Calculated properties

HSE06 hybrid DFT predicts that Na3VSe4 in P21/c has a computed least direct gap of 1.87 eV.
r2SCAN meta-GGA gives orthorhombic actinium hafnium sulfide Ac2HfS5 in Pnma a computed least direct gap of 1.75 eV.
HSE06 hybrid DFT gives orthorhombic rubidium platinum selenide Rb2PtSe2 in Immm a computed least direct gap of 2.69 eV and a computed band gap with spin-orbit coupling of 2.06 eV.
r2SCAN+rVV10 gives orthorhombic potassium tantalum telluride K3TaTe4 in Pmn21 a computed least direct gap of 1.90 eV.